Computed values

[r2SCAN] Gd2IrAl4Ge2 (space group I4/mmm): minimum iridium–aluminum bond distance d_min = 2.50 Å, minimum aluminum–germanium bond distance d_min = 2.81 Å, minimum gadolinium–germanium bond distance d_min = 3.01 Å
[r2SCAN] YbPdGe2 (space group Immm): density of states at the Fermi level = 0.60 per eV per atom
[r2SCAN] InMg2Pd5 (space group Pbam): Pd-4d N(EF) per eV per Pd atom = 0.12, In-5s N(EF) per eV per In atom = 0.041, In-5p N(EF) per eV per In atom = 0.39
[r2SCAN+rVV10] Br4CsK3 (space group Cmmm): calculated minimum direct band gap = 4.86 eV
[r2SCAN] Mo6VW (space group Cmmm): volume per atom = 15.4 Å3/atom
[r2SCAN] RuY (space group P63/mmc): Vzz(Y) = 6.93 ×10²¹ V/m², η of the EFG at Y = 0.00, Vzz(Ru) = 9.97 ×10²¹ V/m², η of the EFG at Ru = 0.00, Ru quadrupolar coupling magnitude = 111 MHz, maximum ruthenium nuclear quadrupole resonance (NQR) frequency = 33.3 MHz
[GW (G0W0@r2SCAN)] tetragonal perovskite O3PbTi: calculated bandgap energy = 3.50 eV
[r2SCAN] PtVS2 (space group P63/mmc): total DOS at the Fermi energy calculated with SOC = 0.33 per eV per atom, E_coh (SOC) = 4.72 eV per atom